Compound, Space group, Functional, Total energy with respect to the P312-ordered phase [meV per atom]
LaSnSbO₆, No. 163, TM, -0.484